Computed values

* Mg5SeS4 (R-3m), temperature: 900, bands: hse06, doping: 19: Boltzmann transport at a constant relaxation time (r2SCAN's bands fitted to HSE06's, with spin-orbit coupling) Seebeck coefficient at 900 K and an electron concentration of 10¹⁹ cm⁻³ in the constant relaxation time approximation -393 μV/K, electron conductivity effective mass at 900 K and a carrier concentration of 10¹⁹ cm⁻³ 0.36 mₑ, electron Fermi-surface complexity factor (carrier density 10¹⁹ cm⁻³, T = 900 K) 2.8, peak thermoelectric power factor (PF) for electrons at 900 K with a constant relaxation time of 10 fs 34.8 μW/(cm K²), maximum n-type power factor along the best axis at 900 K (τ = 10 fs) 37.6 μW/(cm K²), best-to-worst-axis S²σ ratio at 900 K, at the electron concentration that maximises the best-axis S²σ 1.3
* Bi3W2SbO12 (P1), temperature: 900, doping: 19: a constant relaxation time in r2SCAN with spin-orbit coupling Seebeck coefficient at 900 K and an electron concentration of 10¹⁹ cm⁻³ in the constant relaxation time approximation -465 μV/K, Seebeck coefficient at 900 K and a hole concentration of 10¹⁹ cm⁻³ in the constant relaxation time approximation 545 μV/K